DFT results

PBEsol ΔSCF on r2SCAN+rVV10 geometries gives a C atom (bonded to H and 2 C; one of 4 alike) of intact adsorbed NiCp2 on Ru(0001), with a quarter layer of O in hcp hollows (2×2) (coverage 0.99 per nm²) (remark: its lab check passed, but had no case like this; partly dissociated, with a bond stretched by over 18%) an EB(C 1s) (EF = 0, calibrated to one experimental line) of 283.40 eV.

PBEsol ΔSCF on r2SCAN+rVV10 geometries gives a C atom (in C4O4W; bonded to O and W, and to 2 W of the surface) of the adsorbed product of the step W(CO)5* → W(CO)4* + CO* (earlier: W(CO)6 dissociates at its bond to CO) on bare W(110) (coverage 0.88 per nm²) (remark: its lab check passed, but had no case like this; the product may have lower forms) an EB(C 1s) (EF = 0, calibrated to one experimental line) of 284.69 eV.